Computed values

Within HSE, the Sc$_{Si}$-O$_{C}$ associate in 4H-SiC (4H polytype, charge 0, spin 1/2, on the hexagonal site of C and the quasi-cubic site of Si, about C1 symmetry, nucleus: Si with 4 C at 1.87 to 1.89 Å, 2.93 Å from the atom with the most spin) (remark: the isotropic part lacks core polarization) is found to have a weakest principal silicon-29 hyperfine coupling of -30.6 MHz, a middle principal silicon-29 HFC value by magnitude of -31.7 MHz and a silicon-29 hyperfine interaction along the principal axis of strongest coupling of -40.0 MHz.
Within TASK, near-interfacial H_i defect in an a-La$_2$O$_3$/a-HfO$_2$ stack (6.3 Å deep in the amorphous La$_2$O$_3$ measured from interface #2, number of bonds: 1 to O for charge +1 e, 4 to La for charge -1 e) (remark: one site in one model; shallow levels aren't counted; its depth differs with its charge) is found to have a stable charge state at the a-La$_2$O$_3$ VBM of 1 e and a stable charge state at the CBM of amorphous La$_2$O$_3$ of -1 e.
Within G0W0@ωB97X-D3(BJ)//ωB97X-D3(BJ), gaseous GaEt2Cl (name: chlorodiethylgallium) (remark: not checked against measurements) is found to have a vertical ionization energy from occupied level 8 (counted from the HOMO, degenerate levels as one) of 14.8 eV, a vertical ionization energy from occupied level 9 (counted from the HOMO, degenerate levels as one) of 15.3 eV, a vertical ionization energy from occupied level 10 (counted from the HOMO, degenerate levels as one) of 20.1 eV, a vertical ionization energy from occupied level 11 (counted from the HOMO, degenerate levels as one) of 20.4 eV, a vertical ionization energy from occupied level 12 (counted from the HOMO, degenerate levels as one) of 23.8 eV and a vertical ionization energy from occupied level 13 (counted from the HOMO, degenerate levels as one) of 24.0 eV.
the reaction Hf(CH3)Cp2* → HfCp2* + CH3* on Si-terminated HfSi(210) (axes b < c < a) was studied in optB88-vdW//rev-vdW-DF2 (remark: this method puts whole depositions too far uphill), where its reaction energy E$_{rxn}$, non-interacting separate adsorbates equals 0.81 eV.